Calculated properties

Task: estimate the optB88-vdW on rev-vdW-DF2 geometries result for an ordered monolayer of the phosphonic acid C12H27O3P (R-PO(OH)2 → RPO3* + H2, R = dodecyl) on Ag(111) (clean surface) (grafting density 3.47 molecules/nm², 1 per simulation cell) (remark: not checked against measurements).
Answer: per-molecule reaction energy ΔEr (from the uncoated surface and gaseous reactant, ΔEr < 0 favorable) -1.40 eV

Q: What does DFT-r2SCAN give for an O atom (bonded to 3 Ga at 1.82 to 1.97 Å) in amorphous GaZnO_x (Ga/Zn = 2/1) (defect-free quenched configuration #8) (remark: such values missed their lab check; a learned potential made the glass)?
A: The C_Q(¹⁷O) is 6.07 MHz and the electric field gradient asymmetry parameter is 0.30.

Q: What does ωB97M-V/C-PCM//B3LYP-D4 give for H2O2-mediated Sc–O bond scission in the Sc2O3 model cluster ScCl2(H2O)-OSc(OH)2(H2O) in water without cleavage of the etchant's O–O bond (3 additional explicit H₂O, etchant at 1 mol L⁻¹, path starting with binding of the new group at the metal center) (remark: this method missed its lab check; the change with temperature is unreliable; the metal has fewer neighbors than in many solids, so may react far more easily than its film; the metal may hold too few waters; ωB97M-V's barriers on metals are below measured ones; forms with a further bridge, which can be much lower, were left out)?
A: The per-bond log10 TST rate (rate in s⁻¹) for 1 M etchant at T = 80 °C is 4.8.

Task: estimate the PBEsol ΔSCF on r2SCAN+rVV10 geometries result for a Ru atom (bonded to 5 C, and to 4 Ru of the surface) of intact adsorbed (benzene)(1,3-cyclohexadiene)ruthenium on adsorbate-free Ru (0001) facet (surface concentration Γ = 0.99 nm⁻²) (remark: its lab check passed, but had no case like this; partly dissociated, with a bond stretched by over 18%; less sure for a transition metal in a compound).
Answer: Ru 3d5/2 core-level binding energy (CLBE, Fermi-level reference, aligned to one measured peak) 279.76 eV and Ru 3d5/2 core-level shift with respect to the substrate line -0.23 eV